Calculated properties

compound, space group, method, lattice constant a [Å]
ScTaFe2, #225, PBEsol, 6.055